Simulation summary

4H-SiC in P63mc, Si on C's site next to vanadium (V, which isn't a vacancy) on Si's site, 4H polytype, charge +3, on the C site with 4 Si at 1.88 to 1.90 Å
functional: DFT (r2SCAN)
Q_C (Bader, single atom at r = 3.5 Å from the defect centre): -2.66 e
mean Bader charge on 2 C atoms at 3.7 Å from the defect centre: -2.70 e
Q_C (Bader, single atom at r = 3.8 Å from the defect centre): -2.70 e

OH-terminated α-cristobalite SiO$_{2}$(101) bearing 4.9 single Si–OH groups per square nanometer, C atom (in C3H9O4Si; bonded to 3 H and Si) of the adsorbed product of the step O-SiMe2(OMe)* + O3 → O-SiMe(OMe)(OOOMe)* (earlier: SiMe2(OMe)2 binds at O-H and loses OMe as MeOH), coverage 0.61 per nm²
functional: r²SCAN on r²SCAN+rVV10 geometries
remark: the product may have lower forms
ground-state QTAIM charge of C: -0.82 e
atoms-in-molecules (AIM) charge on C with the core vacancy present and its charge counted: -1.44 e
Bader electrons gained by the adsorbate upon core-hole creation (overestimates the charge transfer): 0.08